First-principles data

- threefold-coordinated Si atom bonded to two Si and one O, close to the interface of HfO₂/SiO₂ on Si(001), 0.6 Å into the Si from interface 1, the upper (001) face of Si against SiO2, total charge 0, reaction: Si-H + HCl → Si-Cl + H2: r2SCAN+rVV10 (remark: one path at one site in one model; the products have a lower arrangement; not checked against measurements) energy of the final state relative to the neutral passivated site alone and HCl in the gas -0.35 eV